Simulation summary

Q: What does a mean-field microkinetic model on optB88-vdW//rev-vdW-DF2 (worse than guessing on published processes) give for thermal ALD of Ru on Ru(0001) from RuO4, then HI, then H2 (doses: 10 Pa for 2 s then 100 Pa for 10 s then 100 Pa for 10 s, with 5 s purges) (remark: this model missed its lab check; self-limited growth)?
A: The net per-cycle Ru growth at 200 °C is 2.3 atoms/nm², the net per-cycle Ru growth at 300 °C is 2.5 atoms/nm² and the net per-cycle Ru growth at 400 °C is 2.7 atoms/nm².